formula; symmetry; system; functional; electronic density of states near the Fermi level (within about 0.2 eV) [states/eV per atom]
Zr3O2; R-3c; -; r²SCAN; 0.191
(110)-oriented Ta3Ru4Al surface; P4/mmm; slab thickness = 6.5 Å; HSE; 0.522